First-principles data

r2SCAN+rVV10 predicts that BeCeCsS4 [P2_1/m] has a Be–S nearest-neighbor distance of 2.04 Å, a Ce–S nearest-neighbor distance of 2.64 Å and a Cs–S nearest-neighbor distance of 3.32 Å.

r2SCAN predicts that ScAsTe [Pnma] has a closest As–As contact distance of 2.57 Å, a Sc–As nearest-neighbor distance of 2.87 Å and a Sc–Te nearest-neighbor distance of 2.99 Å.

r2SCAN+rVV10 predicts that NbK2Cl4F2 [C2/m] has a Nb–F nearest-neighbor distance of 1.91 Å, a Nb–Cl nearest-neighbor distance of 2.45 Å and a K–F nearest-neighbor distance of 2.95 Å.

r2SCAN predicts that AgRhMg6 [I4/mmm] has a Mg–Ag nearest-neighbor distance of 2.75 Å, a Mg–Rh nearest-neighbor distance of 2.75 Å and a closest Mg–Mg contact distance of 3.03 Å.